DFT results

1. Ar at the bcc Mo Σ17 (530)[001] symmetric tilt grain boundary, substituting for Mo 0.6 Å from the boundary plane, one solute atom per 0.87 nm²: r²SCAN (remark: this method missed its lab check; the solute relaxes over 1 Å off that site) E_seg relative to a substitutional site in bulk Mo (negative if bound) -1.96 eV
2. 3C-SiC(001)-2x1, H-covered except at the site, reaction SiH2(g) + CH3* → CH2(SiH3)* (insertion in a surface bond) at a surface Si atom, a neighbouring Si bears H, 1.52 nm² cell: r²SCAN+rVV10 (remark: not checked against measurements; a structure isn't fully relaxed) ΔE‡ measured from the infinitely separated reactants 0.18 eV
3. dissociation of adsorbed SiH3Cl into adsorbed SiH2Cl and H on F-covered, Si-terminated tetragonal MoSi2(112) (16.9 F nm⁻²), 1.24 nm² cell: harmonic transition-state theory on RPBE//rev-vdW-DF2 (remark: the surface itself rearranges; the layer rearranges into a higher form than its reference, and a lower one may exist; the layer has a lower arrangement that the search missed; may include a further rebuilding of the surface) 300 °C reverse rate constant per site at unit coverages, log10(k/s⁻¹) 2.3
4. Al8SbAs7 (space group F-43m), Au on Al's site, an ordered alloy, on the 16e site with 3 As + 1 Sb neighbours at a mean 2.49 Å, with the pure elements as reservoirs: HSE (remark: not checked against measurements) defect formation energy at mid-gap 2.40 eV, lowest-formation-energy charge state at midgap -1 e, formation energy (charge +1, Fermi level at VBM) 2.46 eV, formation energy (charge 0, Fermi level at VBM) 2.67 eV, formation energy (charge -1, Fermi level at VBM) 3.23 eV, formation energy (charge -2, Fermi level at VBM) 4.67 eV
5. amorphous In-Zn mixed oxide with a molar In-to-Zn ratio of 1:3, In atom (bonded to 5 O; 3.84 Å from the defect) at an O vacancy holding one H (charge -1; as H on metal; the missing O was bonded to 2 In and 2 Zn; nearest metals Zn at 1.9 Å, In at 1.9 Å, Zn at 2.1 Å, In at 2.4 Å and Zn at 2.7 Å): r²SCAN (remark: such values missed their lab check, which had only other elements; a learned potential made the glass; it may ionize in a larger cell; metals trap two of the electrons, and in HSE06 such forms are almost never as stable as charge +1) ¹¹⁵In NQCC (C_Q) 204 MHz, EFG asymmetry parameter η 0.86
6. BN (space group F-43m), C on N's site next to interstitial H, charge -1, spin 1/2, about Cs symmetry, nucleus: C with 4 B at 1.52 to 1.56 Å, part of the defect, 1.52 Å from the atom with the most spin: r²SCAN on HSE06 geometries (remark: this charge is never the stable one) spin-up minus spin-down electron count in the atom's Voronoi cell 0.009 electrons
7. AlI3* + NiCl2* -> AlClI3* + NiCl* on Al-terminated Ni2Al3 (10-11): rev-vdW-DF2 (remark: this method puts whole depositions too far uphill; an adsorbate has partly split) energy change of the surface reaction, each species adsorbed on its own 0.28 eV
8. rhombohedral BaTiO3 (space group R3m), interstitial Co: r²SCAN (remark: a lower state may be missing) unpaired electron number in the q = +4 state 3, unpaired electron number in the q = +3 state 2, unpaired electron number in the q = +2 state 1, unpaired electron number in the q = +1 state 0.0, unpaired electron number in the q = 0 state 1
9. the reaction Ru(CO)4* → Ru(CO)3* + CO* on Ru/Si-terminated CsCl-type RuSi(110) precovered with 10.3 H per nm², 0.97 nm² cell: optB88-vdW//rev-vdW-DF2 (remark: the same calculation in rev-vdW-DF2 missed its lab check on clean surfaces' barriers; the layer rearranges into a higher form than its reference, and a lower one may exist; only an estimate, as no saddle converged; the clean surface's value is doubtful) transition-state destabilization relative to the clean surface, both energies referenced to the gas (positive = less stable) 0.36 eV
10. SiH3CH3 adsorbed on Si-terminated Mo3Si(110) precovered with 3.7 N(CH3)2 per nm², 1.35 nm² cell: rev-vdW-DF2 (remark: this method missed its lab check on clean surfaces; the layer rearranges into a higher form than its reference, and a lower one may exist; the search may have missed a lower arrangement of the layer) adsorption energy E_ads (negative = bound) -1.04 eV, change in adsorbate binding energy from the clean surface (positive = weakened, negative = strengthened) 0.38 eV
11. (0001) surface of β-Si3N4 bearing 6.0 NH2 and 6.0 NH per square nanometer, band of the symmetric N-H stretch of weakly hydrogen-bonded NH2 bonded to Si (7 modes per cell) at the reacting site before the step N-H* + HfI4 → N-HfI3* + HI, 1.5 nm² cell: GGA-PBEsol (remark: such values missed their lab check in r2SCAN+rVV10) mean harmonic wavenumber weighted by IR intensity 3368 cm-1
12. bare, unpassivated (001) surface of the monoclinic polymorph of HfO2, Si atom (bonded to 3 H and N, and to O and Hf of the surface) of intact adsorbed trisilylamine, coverage 0.95 per nm²: r²SCAN+rVV10 (remark: the surface is metastable, as it has a lower form; at best metastable, as a reacted form is lower; a bond of the surface opens) shortest Si-H bond distance 1.57 angstrom, longest Si–H bond length 1.63 angstrom, bonded Si–N distance 1.70 angstrom, adsorbate–substrate bond distance d(Si–O) 1.66 angstrom, adsorbate–substrate bond distance d(Si–Hf) 2.94 angstrom, perpendicular height above the outermost heavy atom of the adsorbate-free substrate 0.9 angstrom